DFT results

the orthorhombic Rb₂CuBr₃(001) surface in Pnma (top layer Rb, then Br, from the bulk band edges) was studied in r²SCAN+rVV10, where its ionization potential equals 3.1 eV.
Within r2SCAN, the monoclinic CoCr₂Se₄(110) surface in C2/m (top layer Se, then Cr, from the bulk band edges) is found to have a CBM depth below vacuum of 5.1 eV.
Within HSE06, the trigonal BaHfV₂O₈(0001) surface in P3̄m1 (top layer half a layer of Ba, then O, from the bulk band edges) is found to have a CBM depth below vacuum of 1.9 eV.
Within r²SCAN with HSE06 band edges, Hf incorporated on the Y sublattice in cubic NaYRuH₆ in F4̄3m (in the growth that favours it most) is found to have a formation energy at the VBM for charge state +1 of -0.20 eV and a formation energy at the VBM for charge state 0 of 3.69 eV.